monoclinic hafnium(IV) oxide, S incorporated on the O sublattice next to Zr incorporated on the Hf sublattice, charge -1, spin 1/2, on the O site with 3 Hf at a mean 2.08 Å, about C1 symmetry, nucleus: Zr with 6 O at 2.18 to 2.28 Å and 1 S at 2.40 Å, part of the defect and with the most spin by PBEsol on HSE06 geometries => Voronoi atomic spin population ρ 0.367 electrons